formula & space group & case & theory & result \\
\hline
tetragonal BaAgAu2Ga intermetallic & I-4m2 & 197Au Mössbauer spectrum & DFT (r2SCAN) & electric quadrupole splitting at the gold nucleus -1.75 mm/s; zz component of the Au electric-field-gradient tensor in its principal axis system -15.9 ×10²¹ V/m²; η_Q(Au) 0.50 \\
orthorhombic Y4IrGe3 (yttrium iridium germanide) & Pmm2 & 193Ir Mössbauer spectrum & DFT (r2SCAN) & electric quadrupole splitting at the iridium nucleus 3.54 mm/s; zz component of the Ir electric-field-gradient tensor in its principal axis system 20.8 ×10²¹ V/m²; η_Q(Ir) 0.80 \\
monoclinic La8IrCu2 intermetallic & C2/m & 193Ir Mössbauer spectrum & DFT (r2SCAN) & electric quadrupole splitting at the iridium nucleus -1.60 mm/s; zz component of the Ir electric-field-gradient tensor in its principal axis system -9.85 ×10²¹ V/m²; η_Q(Ir) 0.56 \\
tetragonal HfRu2IrB (hafnium ruthenium iridium boride) & P4/mmm & 193Ir Mössbauer spectrum & DFT (r2SCAN) & electric quadrupole splitting at the iridium nucleus -2.51 mm/s; zz component of the Ir electric-field-gradient tensor in its principal axis system -16.3 ×10²¹ V/m²; η_Q(Ir) 0.00 \\
tetragonal LaAuSb2 (lanthanum gold antimonide) & I4/mmm & 197Au Mössbauer spectrum & r2SCAN+rVV10 & electric quadrupole splitting at the gold nucleus -0.40 mm/s; zz component of the Au electric-field-gradient tensor in its principal axis system -3.80 ×10²¹ V/m²; η_Q(Au) 0.00 \\
tetragonal Ca2Pd3AuSn4 intermetallic & P-4m2 & 197Au Mössbauer spectrum & DFT (r2SCAN) & electric quadrupole splitting at the gold nucleus 0.35 mm/s; zz component of the Au electric-field-gradient tensor in its principal axis system 3.28 ×10²¹ V/m²; η_Q(Au) 0.00 \\
tetragonal CaIr4B4 (calcium iridium boride) & P4_2/n & 193Ir Mössbauer spectrum & DFT (r2SCAN) & electric quadrupole splitting at the iridium nucleus 2.14 mm/s; zz component of the Ir electric-field-gradient tensor in its principal axis system 12.9 ×10²¹ V/m²; η_Q(Ir) 0.70 \\
Y3Mg3Au2Zn & P-62m & 197Au Mössbauer spectrum & DFT (r2SCAN) & electric quadrupole splitting at the gold nucleus 1.95 mm/s; zz component of the Au electric-field-gradient tensor in its principal axis system 18.4 ×10²¹ V/m²; η_Q(Au) 0.00 \\